First-principles data

According to M11, the scandium aluminum nitride ScAl4N5 (#71) (-3.6% biaxial strain in the (001) plane) has a median of the optical transition energies of 17.00 eV.
At the TASK level, the tin tungsten molybdenum sulfide Sn2WMoS8 (#156) (remark: doubtful: so small a gap may close between the k-points) shows a median of the optical transition energies of 4.849 eV.
At the GGA-PBEsol level, chalcopyrite silver aluminium selenide (#122) (-0.5% uniaxial strain along [001]) shows a median of the optical transition energies of 4.918 eV, an energy relative to the unstrained structure of 0.060 meV/atom and a uniaxial stress (tension positive) of -0.147 GPa.
At the r²SCAN+D3(BJ) level, cyclohexasulfur (sulphur) (-2.25% biaxial strain in the (11-20) plane) shows a median of the optical transition energies of 5.870 eV, an energy relative to the unstrained structure of 2.619 meV/atom and an average in-plane normal stress (+ tensile, − compressive) of -0.754 GPa.
According to r²SCAN, InAl5As4P2 (#156) (at 4 GPa) has a median of the optical transition energies of 5.040 eV.
At the MS0 level, the hafnium oxide HfO3 (#63) (-0.5% biaxial strain in the (010) plane) shows a median of the optical transition energies of 10.08 eV.
At the r²SCAN level, TlAlPo2 (I4/mcm) (+3% biaxial strain in the (001) plane) shows a median of the optical transition energies of 3.297 eV, an energy relative to the unstrained structure of 7.392 meV/atom and an average in-plane normal stress (+ tensile, − compressive) of 1.138 GPa.
According to HSE06+BSE, the strontium bismuth lead oxide SrBi2PbO6 (#146) (on the lattice of SrBi2TiO6) has a median of the optical transition energies of 5.967 eV.